Task: estimate the r2SCAN on r2SCAN+rVV10 geometries result for one triplet O2 molecule in amorphous C96H54 (a-C:H, [H] = 36 at.%) (guest in the most stable position of one cell, its centre 2.33 Å from the nearest atom of the empty glass, nearest guest–host pair O–H at 2.41 Å) (remark: not checked against measurements; the glass is a bond-switching model; the search can miss sites where the gas takes an electron or reacts).
Answer: ΔE_sol (free gas → dissolved state, negative if exothermic) -0.01 eV

Q: What does DFT-r2SCAN give for S bound to the Si vacancy in orthorhombic nickel monosilicide in Pnma, no. 62 (S coordinated by 6 Ni and 2 Si, vacancy formation energy included, S from H2S releasing H2, removed Si referenced to elemental Si) (remark: not checked against measurements)?
A: The E_sol (no ZPE) is 1.31 eV and the zero-point-corrected energy of solution ΔE_sol is 1.22 eV.

Task: estimate the HSE06 on r2SCAN geometries result for an extra Ba atom in amorphous fluorosilicate glass (SiOF) with 7% F (charge state +1, E_F at midgap, averaged over the lowest-energy site of each cell) (remark: not checked against measurements; the glass is a bond-switching model).
Answer: E_sol (ref. free Ba atom) -3.03 eV

Q: What does PBEsol on r2SCAN geometries give for Cu on Al's site in TiAl3 in I4/mmm (the lowest of the inequivalent sites) (remark: not checked against measurements)?
A: The E_sol(Cu), μ_Cu = E_bulk(Cu), μ_Al = E_bulk(Al) is 0.71 eV.

Q: What does PBEsol on r2SCAN geometries give for an interstitial W atom in cubic titanium(III) nitride in Fm-3m, no. 225 (remark: not checked against measurements)?
A: The E_sol(W) vs. bulk W is 11.59 eV.

Q: What does rev-vdW-DF2 on r2SCAN+rVV10 geometries give for one H2 molecule in a-Si4O5N2 (guest in the most stable position of one cell, its centre 3.17 Å from the nearest atom of the empty glass, nearest guest–host pair H–O at 2.89 Å) (remark: not checked against measurements; a learned potential made the glass)?
A: The ΔE_sol (free gas → dissolved state, negative if exothermic) is -0.17 eV.

Q: What does PBEsol on r2SCAN geometries give for Al on C's site in W2C in P-31m (the lowest of the inequivalent sites, rich limits set by the pure elements or spontaneous vacancies, ignoring other compounds) (remark: not checked against measurements)?
A: The solution energy of Al under W-rich conditions, relative to bulk Al is 4.53 eV and the solution energy of Al under C-rich conditions, relative to bulk Al is 4.74 eV.

Task: estimate the r2SCAN on r2SCAN+rVV10 geometries result for one NH3 molecule in a-SiN:H with 20 at.% H (Si44N62H26 model) (guest in the most stable position of one cell, its centre 2.23 Å from the nearest atom of the empty glass, nearest guest–host pair N–H at 2.13 Å) (remark: not checked against measurements; the glass is a bond-switching model; for the intact gas, which may also react with the glass).
Answer: ΔE_sol (free gas → dissolved state, negative if exothermic) -0.58 eV

Task: estimate the PBEsol on r2SCAN geometries result for interstitial Ir in amorphous W2N (seeded in the largest open-volume sites and relaxed, site-averaged) (remark: not checked against measurements; a learned potential made the glass; the glass settled further at some sites).
Answer: incorporation energy with respect to bulk Ir 0.06 eV

Q: What does HSE06 on r2SCAN geometries give for interstitial Ru in amorphous Ta2O5 (charge 0 e, most stable site in each amorphous cell, cell-averaged) (remark: not checked against measurements; a learned potential made the glass)?
A: The E_sol (ref. free Ru atom) is -2.91 eV.

Task: estimate the PBEsol on r2SCAN geometries result for interstitial Sc in amorphous Al2O3 (charge state +3, E_F at midgap, averaged over the lowest-energy site of each cell) (remark: not checked against measurements; a learned potential made the glass).
Answer: incorporation energy with respect to bulk Sc -3.57 eV and E_sol (ref. free Sc atom) -8.11 eV

Task: estimate the PBEsol on r2SCAN geometries result for a Ni-on-Mo substitution in orthorhombic molybdenum hemicarbide in Pbcn, no. 60 (remark: not checked against measurements).
Answer: E_sol(Ni), μ_Ni = E_bulk(Ni), μ_Mo = E_bulk(Mo) 1.18 eV

Task: estimate the DFT-r2SCAN result for interstitial Ti in amorphous Ti42Si8N50 (seeded in the largest open-volume sites and relaxed, site-averaged) (remark: not checked against measurements; a learned potential made the glass).
Answer: incorporation energy with respect to bulk Ti -1.55 eV

Task: estimate the DFT-r2SCAN result for interstitial Au in amorphous Ta50N32O18 (seeded in the largest open-volume sites and relaxed, site-averaged) (remark: not checked against measurements; a learned potential made the glass).
Answer: incorporation energy with respect to bulk Au 0.91 eV

Q: What does PBE0-D3(BJ) on r2SCAN+rVV10 geometries give for one H2 molecule in silicon oxycarbide (amorphous, 9 at% C, 0 at% H, model formula Si42C10O64) (at one cell's lowest site, centred 3 Å from the nearest atom of the undisturbed glass, closest contacts H to O 2.71 Å and H to O 2.94 Å) (remark: not checked against measurements; the glass is a bond-switching model)?
A: The ΔE_sol (free gas → dissolved state, negative if exothermic) is -0.15 eV.

Q: What does PBEsol on r2SCAN geometries give for interstitial Mo in amorphous AlN (charge state +3, E_F at midgap, averaged over the lowest-energy site of each cell) (remark: not checked against measurements; a learned potential made the glass)?
A: The incorporation energy with respect to bulk Mo is 3.99 eV and the E_sol (ref. free Mo atom) is -3.13 eV.

Task: estimate the DFT-r2SCAN result for interstitial Mo in Ti2AlC in P63/mmc (remark: not checked against measurements).
Answer: E_sol(Mo) vs. bulk Mo 2.23 eV

Q: What does DFT-r2SCAN give for interstitial Ag in amorphous SiO2 (charge 0 e, most stable site in each amorphous cell, cell-averaged) (remark: not checked against measurements; a learned potential made the glass)?
A: The incorporation energy with respect to bulk Ag is 2.63 eV and the E_sol (ref. free Ag atom) is -0.24 eV.

Q: What does PBEsol on r2SCAN geometries give for a Ni-on-Si substitution in hexagonal tantalum disilicide in P6222, no. 180 (remark: not checked against measurements)?
A: The E_sol(Ni), μ_Ni = E_bulk(Ni), μ_Si = E_bulk(Si) is 0.57 eV.

Q: What does PBEsol on r2SCAN geometries give for an extra Cu atom in amorphous SiOₓ with x = 1.75 (charge 0, mean over cells' lowest sites) (remark: not checked against measurements; the glass is a bond-switching model)?
A: The incorporation energy with respect to bulk Cu is 3.23 eV and the E_sol (ref. free Cu atom) is -0.84 eV.

Q: What does DFT-r2SCAN give for a Na-on-Co substitution in cubic cobalt disilicide in Fm-3m, no. 225 (remark: not checked against measurements)?
A: The E_sol(Na), μ_Na = E_bulk(Na), μ_Co = E_bulk(Co) is 4.74 eV.

Q: What does optB86b-vdW on r2SCAN geometries give for Al on B's site in ZrB2 in P6/mmm (remark: not checked against measurements; may not be converged with the cell's size)?
A: The E_sol(Al), μ_Al = E_bulk(Al), μ_B = E_bulk(B) is 3.35 eV.

Task: estimate the RPBE on r2SCAN geometries result for an Al-on-N substitution in tetragonal Ta4N5 in I4/m, no. 87 (lowest-energy inequivalent site) (remark: not checked against measurements).
Answer: solution energy of Al relative to bulk Al and N2 2.61 eV

Q: What does optB86b-vdW on r2SCAN geometries give for Cu on O's site in IrO2 in P42/mnm (rich limits set by the pure elements or spontaneous vacancies, ignoring other compounds) (remark: not checked against measurements; a structure wasn't relaxed in its final electronic state)?
A: The solution energy of Cu under Ir-rich conditions, relative to bulk Cu is 3.49 eV and the solution energy of Cu under O-rich conditions, relative to bulk Cu is 4.91 eV.

Task: estimate the DFT-r2SCAN result for an interstitial Ag atom in hexagonal zirconium in P63/mmc, no. 194 (remark: not checked against measurements).
Answer: E_sol(Ag) vs. bulk Ag 2.39 eV

Task: estimate the DFT-r2SCAN result for a Ta-on-Si substitution in hexagonal pentatitanium trisilicide in P63/mcm, no. 193 (rich conditions defined by equilibrium with the elemental solids or by vacancy formation energies falling to zero, other intermetallic or compound phases disregarded) (remark: not checked against measurements).
Answer: solution energy of Ta under Ti-rich conditions, relative to bulk Ta 1.54 eV and solution energy of Ta under Si-rich conditions, relative to bulk Ta 3.71 eV

Task: estimate the RPBE on r2SCAN geometries result for a Co-on-N substitution in hexagonal niobium(III) nitride in P-6m2, no. 187 (remark: not checked against measurements).
Answer: solution energy of Co relative to bulk Co and N2 6.69 eV

Q: What does DFT-r2SCAN give for an extra Mg atom in amorphous sp²-bonded BN (charge +2, Fermi level at mid-gap, mean over cells' lowest sites) (remark: not checked against measurements; the glass is a bond-switching model; the glass settled further in some cells)?
A: The incorporation energy with respect to bulk Mg is -0.16 eV and the E_sol (ref. free Mg atom) is -1.87 eV.

Q: What does PBE0-D3(BJ) on r2SCAN+rVV10 geometries give for one CO molecule in a-SiO2 (guest in the most stable position of one cell, its centre 3.2 Å from the nearest atom of the empty glass, nearest guest–host pair C–O at 3.10 Å) (remark: not checked against measurements; a learned potential made the glass)?
A: The ΔE_sol (free gas → dissolved state, negative if exothermic) is -0.38 eV.

Task: estimate the DFT-r2SCAN result for interstitial Ca in amorphous SiO2 (charge state +2, E_F at midgap, averaged over the lowest-energy site of each cell) (remark: not checked against measurements; a learned potential made the glass).
Answer: incorporation energy with respect to bulk Ca -1.94 eV and E_sol (ref. free Ca atom) -4.04 eV

Q: What does PBEsol on rescaled r2SCAN geometries give for Ar bound to the Al vacancy in cubic ruthenium monoaluminide in Pm-3m, no. 221 (Ar next to 7 Al and 7 Ru, one Ru atom moved from its own site to a site of Al, including the vacancy's formation, Ar taken from Ar gas, removed Al referred to the pure element) (remark: not checked against measurements)?
A: The E_sol (no ZPE) is 9.25 eV and the energy of dissolution (r2SCAN ZPVE included) is 9.28 eV.

Task: estimate the DFT-r2SCAN result for an interstitial N atom in cubic IrAl in Pm-3m, no. 221 (most stable site with zero-point energy, N next to 4 Al and 2 Ir, N taken from N2 gas) (remark: not checked against measurements; the real crystal is probably full of vacancies, unlike this ideal one).
Answer: zero-point-corrected energy of solution ΔE_sol 3.38 eV